Crystal	Symmetry	Case	Theory	Result
alpha-Ta2C	P-3m1	Ce-for-Ta substitution, 1/18 substitution	optB88-vdW	DOS within ~0.4 eV of EF 0.427 states/eV per atom
ReNbS4	P-1	-	r2SCAN+D3(BJ)	ΔHf -1.0 eV atom⁻¹
SnNb4Ca4Ge3	Amm2	-	GGA-PBEsol	DOS within ~0.4 eV of EF 0.597 states/eV per atom; frequency of the highest optical mode at Γ in the computed cell 251.7 1/cm; mixing enthalpy with respect to I4/mmm CaNbGe and I4/mmm CaNbSn 10.94 meV/atom
Au2ScMg	Fm-3m	(110) facet, 14.0 Å thick film	r2SCAN-L	calculated energy gap 0.0 eV
SnSi6C	Cm	(010) facet, 3.6 Å thick film	HSE06	valence band maximum below the vacuum level 5.1 eV
Ta6C3N	R3	B substituting for C (site 3 of 3), 1 in 12	MACE-MPA-0 (machine-learned potential)	substitution energy E_sub 0.3 eV
SnGa3Ir4Ca2	P-4m2	neutral missing Ga atom (5-fold site), periodic cell with 30 atoms	HSE06	DOS within ~0.4 eV of EF 0.385 states/eV per atom
In2Al2PAs3	Amm2	neutral Al interstitial, 32-atom cell, from the pure elements	GGA-PBEsol	E_f 3.0 eV